Simulation summary

We ran HSE06 hybrid DFT on a neutral antimony-on-aluminum antisite (next to 3 As and 1 Sb) in triclinic Al2As4Ga5Sb3 (space group P1) (42-site supercell, all Δμ = 0 relative to the elemental phases) (remark: doubtful: it includes the strain energy of another functional's geometry) and found that its E_form is 2.37 eV.
When a neutral lead-on-germanium antisite in rhombohedral Br6Ge2Pb (space group R-3m) (simulation box of 36 atoms) is calculated with r2SCAN+rVV10, the average nearest-neighbor outward relaxation at the defect site is 0.167 Å.
When Sb substituting for Al (site 1 of 3) in WAl5 (space group P6322) (1 in 30) is calculated with DFT (PBEsol), the substitution energy E_sub is 1.72 eV.
When Ba2SrO3 (space group Immm) is calculated with WC, the calculated VBM–CBM gap is 2.09 eV.
When a neutral tin vacancy defect (6-fold site) in rhombohedral AuPd2Sn4 (space group R-3m) (28-site supercell, all Δμ = 0 relative to the elemental phases) is calculated with DFT (PBEsol), the E_form is 1.79 eV.
When monoclinic AgAu4In (space group C2) is calculated with SevenNet-l3i5 (machine-learned potential), the polycrystalline shear wave velocity is 0.809 km/s and the Debye temperature from elastic wave velocities is 103.4 K.
When tetragonal LiS2Y (space group I41/amd) is calculated with PET-OMAD-S (machine-learned potential), the Hill-averaged shear modulus G_H is 36.00 GPa, the Hill-averaged Young's modulus is 89.39 GPa, the C11 is 160.7 GPa, the C12 is 30.36 GPa, the C13 is 25.86 GPa and the C33 is 71.31 GPa.
When N substituting for O (1-fold site) in MoPO5 (space group P4/n) (5% N) is calculated with r2SCAN meta-GGA, the net spin magnetisation per cell is 3 Bohr magnetons and the max. atomic spin moment m_s is 0.869 Bohr magnetons.
When tetragonal C3Hf2V(110) (space group I4/mmm) (6.7 Å thick film) is calculated with rev-vdW-DF2, the WF is 3.98 eV.
When Hf2CuGa (space group Fm-3m) is calculated with AM05, the ΔE_f is -0.30 eV per atom.
We ran DFT (PBEsol) on tetragonal CoFePd2 (space group I4/mmm) (remark: without LO-TO splitting) and found that its highest Γ-point phonon frequency is 247 cm⁻¹.
When W3MoCr2 (space group P4/mmm) is calculated with r2SCAN+rVV10, the mean atomic volume is 14.3 Å3/atom.
When tetragonal AgPd2Sc2 (space group P4/mbm) is calculated with r2SCAN+SOC (remark: doubtful), the N(E) within ~0.2 eV of E_F is 0.831 states/eV per atom.
When hexagonal Ga2Gd(11-20) (space group P6/mmm) (4.2 Å thick film) is calculated with r2SCAN meta-GGA, the N(E) within ~0.2 eV of E_F is 0.871 states/eV per atom, the spin polarisation of the electronic states near the Fermi level is -1.54 % and the max. atomic spin moment m_s is 6.945 Bohr magnetons.
When tetragonal CoCrRu2 (space group P4/mmm) is calculated with r2SCAN meta-GGA (remark: doubtful), the N(E) within ~0.4 eV of E_F is 0.985 states/eV per atom, the spin polarisation of the electronic states near the Fermi level is -16.53 % and the max. atomic spin moment m_s is 2.681 Bohr magnetons.
When a neutral arsenic-on-antimony antisite (site 3 of 3) in triclinic AlAs4Ga6Sb3 (space group P1) (28-site supercell, all Δμ = 0 relative to the elemental phases) is calculated with DFT-LDA (remark: doubtful: it includes the strain energy of another functional's geometry), the E_form is -0.31 eV.